Simulation summary

r2SCAN gives SrCu2Sn (R-3m) an interband imaginary permittivity ε″ at 0.5 eV of 16, an interband imaginary permittivity ε″ at 0.75 eV of 6.1, an interband imaginary permittivity ε″ at 1 eV of 20, an interband imaginary permittivity ε″ at 1.25 eV of 31, an interband imaginary permittivity ε″ at 1.5 eV of 19 and an interband imaginary permittivity ε″ at 2 eV of 13. r2SCAN gives Y2Ni4Ga3 (Cmce) an interband imaginary permittivity ε″ at 0.5 eV of 77, an interband imaginary permittivity ε″ at 0.75 eV of 55, an interband imaginary permittivity ε″ at 1 eV of 38, an interband imaginary permittivity ε″ at 1.25 eV of 27, an interband imaginary permittivity ε″ at 1.5 eV of 23 and an interband imaginary permittivity ε″ at 2 eV of 18.